DFT results

Formula & Symmetry & Method & Remark & Polycrystalline longitudinal sound velocity [km/s] & v$_{t}$ (polycrystal) [km/s] & θ$_{D}$^el [K] \\
\hline
Ga$_{4}$SiGeSe$_{2}$ & I$\bar{4}$ & HSE06 & - & 4.811 & 2.780 & 320.0 \\
Pd$_{3}$RuSi$_{8}$ & Pm$\bar{3}$m & SevenNet-0 (machine-learned potential) & - & 5.056 & 1.362 & 183.6 \\
Al$_{3}$GaO$_{4}$ & P1 & PBEsol & - & 7.130 & 3.713 & 502.9 \\
MgYPdGa & F-43m & PET-MAD-S 1.6 (machine-learned potential) & - & 4.095 & 1.875 & 234.0 \\
Ti3MoW2Ge2Si & Amm2 & PBEsol & - & 5.709 & 3.002 & 404.1 \\
TaNiGa & F$\bar{4}$3m & PET-OMat-S (machine-learned potential) & - & 5.028 & 2.792 & 369.1 \\
Nb2MoRu & Fm-3m & PET-OMAD-S (machine-learned potential) & - & 5.896 & 3.058 & 405.7 \\
RbScTeSe & P1 & PBEsol & - & 3.725 & 2.151 & 229.4 \\
LaSc$_{3}$S$_{4}$ & Pm$\bar{3}$m & HSE06 & - & 6.095 & 3.215 & 395.2 \\
Ta$_{2}$NiIrPt$_{2}$Zn$_{2}$ & C222 & HSE06 & - & 4.542 & 2.126 & 291.2 \\
Fr$_{4}$SeS$_{5}$ & Cm & PBEsol & - & 2.008 & 1.117 & 113.3 \\
La$_{6}$Sn$_{2}$ON & Fm$\bar{3}$m & HSE12s & - & 4.374 & 2.489 & 277.4 \\
InGa$_{3}$N$_{4}$ & Cm & PBEsol & - & 6.695 & 3.701 & 531.1 \\
Mn$_{2}$GaSi & P4/mmm & PBEsol & - & 6.007 & 3.028 & 442.6 \\
Ir$_{2}$As$_{2}$TeSe & P2$_{1}$ & PBEsol & - & 5.188 & 2.996 & 374.0 \\
W$_{2}$TaMo$_{3}$ & P2/m & PBEsol & - & 5.567 & 2.970 & 393.8 \\
Ta$_{3}$CuAl$_{2}$ & P2/m & PBEsol & - & 4.737 & 2.367 & 315.4 \\
InGa$_{2}$Al$_{2}$As$_{5}$ & Imm2 & PBEsol & - & 4.957 & 2.801 & 322.6 \\
ZrGa7 & Fm-3m & PET-MAD-S 1.6 (machine-learned potential) & - & 4.203 & 2.075 & 267.6 \\
Mo2Pd5Ir & Amm2 & PBEsol & - & 5.429 & 2.721 & 372.6 \\
Ba$_{2}$GaTaO$_{6}$ & Fm$\bar{3}$m & PET-MAD-S 1.6 (machine-learned potential) & - & 6.117 & 3.519 & 493.3 \\
W3ZnCd2Al6 & Fmmm & PBEsol & doubtful: it relaxed to a cell whose proportions differ from the given one's by over 8% & 5.586 & 3.240 & 428.8 \\
Hf$_{3}$Ta$_{5}$V$_{4}$ & I4mm & PBEsol & - & 4.144 & 1.917 & 249.6 \\
Sr$_{2}$PdPtAs$_{2}$ & Pc & PBEsol & - & 4.098 & 2.141 & 252.0 \\